Q: What does GGA-PBEsol give for In7PAs6 (R3m) (remark: without LO-TO splitting)?
A: The highest zone-center phonon frequency is 309 cm⁻¹.

Q: What does GGA-PBEsol give for Co3VTe4 (P-43m, #215)?
A: The volume is 21.1 Å³ per atom.